Compound	Symmetry	System	Functional	Remark	Result
N3 Ta1 V1 Zr1	P-6	with the lattice vectors of TaNbVN3	GGA-PBEsol	-	basal-plane resistivity due to electron-phonon scattering at 300 K 43.59 μΩ cm; phonon-limited electrical resistivity ρc at 300 K 33.13 μΩ cm; λ 0.428; conduction-electron mean free path at 300 K 5.775 nm
phi-AgIn2	I4/mcm	-1.5% biaxial strain in the (110) plane	PET-OMAD-S (machine-learned potential)	without LO-TO splitting	highest optical phonon frequency at Γ 192 cm⁻¹
ordered Ge0.5Sn0.5O2	Cmmm	-	HSE06	-	computed band gap 2.9 eV
3R-tantalum disulfide	R3m	-	LAK	-	N(E) within ~0.2 eV of EF 0.730 states/eV per atom; mean Fermi velocity ⟨vF⟩ 2.727 10⁵ m/s
B2Ga2Al3P7	R3m	-	r²SCAN	-	electron effective mass 0.23 m_e
Ge1 P1 V1	P4/nmm	-	HSE06	-	volume 14 A^3/atom
InGa3AsSb3	R3m	-	HSE06	-	softest optical mode frequency at q = 0 (negative if unstable) 34.56 cm⁻¹
La1 Mo1 N3	Pmc21	+0.8% [010] uniaxial strain	r²SCAN	-	total (electronic + ionic) dielectric constant 78
Mo1 Ni1 Pt1 Ta1	Pmmm	-	r²SCAN	-	ΔEf -0.3 eV per atom
LaPt4Zn2	I4/mmm	-	GGA-PBEsol	-	volume 17 A^3/atom
Ga1 Hf1 Ni1	I4mm	-	HSE06	-	incompressibility 144 GPa
Ag1 Cd1 Cu1 Sn1 Te4	I-4	with the lattice vectors of AgCuZnSnTe4	HSE06	-	computed Eg^dir 0.686 eV